Simulation summary

When a thin film exposing the (100) face of YFe4Ge2 (thickness: approx. 7 Å) is calculated with DFT (r2SCAN), the magnetic moment is 1.20 μB/atom.

We ran BEEF-vdW on a 2D sheet of VSnPt2Se8 (space group C2/m, no. 12) (number of layers: 1) and found that its magnetic moment is 0.08 μB/atom.

We ran DFT (r2SCAN) on the (100) surface of MnFeSi2 (space group P21) (13.3 Å film) and found that its magnetic moment is 0.89 μB/atom.

When the (11-20) LaCrAs2 surface (space group R-3m, no. 166) (8.0 Å thick) is calculated with DFT (r2SCAN), the magnetic moment is 0.76 μB/atom.

When the (100) TaCo2Al5 surface (space group I4/mmm, no. 139) (3.9 Å thick) is calculated with DFT-PBEsol, the magnetic moment is 0.15 μB/atom.

When a (010) film of BaSr2FeO5 (about 12 Å thick (on the ordered crystal's own axes), with Se for the outermost O) is calculated with vdW-DF-cx, the magnetic moment is 0.43 μB/atom.

When CeAgCd2 (space group Fm-3m) is calculated with DFT (r2SCAN), the magnetic moment is 0.21 μB/atom.

When MnRuIn2Sn2 (space group P4212) is calculated with DFT-PBEsol, the magnetic moment is 0.50 μB/atom.

We ran DFT-PBEsol on the (11-20) surface of LaNiO6I (space group P312) (5.2 Å film) and found that its magnetic moment is 0.22 μB/atom.

When the (010) IrIn2BiO8 surface (space group Cmmm, no. 65) (6.9 Å thick) is calculated with DFT-PBEsol (remark: not the ground state), the magnetic moment is 0.16 μB/atom.

When Nb3V3GeSi2 (space group P-62m, no. 189) is calculated with optPBE-vdW, the magnetic moment is 0.33 μB/atom.

We ran DFT-PBEsol on Fe4Co8Si3Ge (space group Pm-3m, no. 221) and found that its magnetic moment is 1.30 μB/atom.